{"formula": "Ca2SiSe4", "sg": "Pnma", "case": "Ca vacancy, site 4c at 0.23 0.25 0.48", "xc": "r2SCAN+rVV10 with HSE06 band edges", "no. of unpaired e⁻ (charge +2)": 0.00, "no. of unpaired e⁻ (charge -1)": 1, "no. of unpaired e⁻ (charge -2)": 0.00}
{"formula": "ordered Mg₀.₇₅Zn₀.₂₅O", "sg": "#221", "case": "Oᵢ defect", "xc": "r2SCAN with HSE06 band edges", "remark": "further charges may be stable", "emission bandwidth at 300 K for hole capture by a center of charge -2 [eV]": 0.80}